crystal	case	functional	remark	Hill-averaged bulk modulus [GPa]	Hill shear modulus, GH [GPa]
ZrO2 in the tetragonal P42/nmc phase with 3.12% yttrium and 3.12% niobium substitution on the cation sublattice	cell and ions relaxed to zero stress, single Zr30YNbO64 SQS cell	r²SCAN+rVV10	not checked against measurements	192	72
HfO2:Eu (Pca2₁, 12.5% cation-site substitution, 3.12% of O sites vacant for charge balance)	cell and ions relaxed to zero stress, single Hf28Eu4O62 SQS cell	r²SCAN	not checked against measurements	201	91
polar orthorhombic (Pca21) ZrO2 with Ge on 3.12% of the cation sites and uncompensated vacancies on 1.56% of the O sites	stress-free, one quasi-random Zr31GeO63 cell	LDA	not checked against measurements	209	103
polar orthorhombic (Pca21) HfO2 with Mg on 6.25% of the cation sites and Ta on 12.5% of the cation sites	cell and ions relaxed to zero stress, single Hf26Ta4Mg2O64 SQS cell	PBEsol	not checked against measurements	204	106